| Crystal | Space group | Theory | Bulk modulus [GPa] |
|---|---|---|---|
| Mg4MnB10 | P6/mmm | r2SCAN meta-GGA | 160 |
| In$_{5}$Mg$_{7}$ | C2/m, monoclinic | r2SCAN meta-GGA | 44 |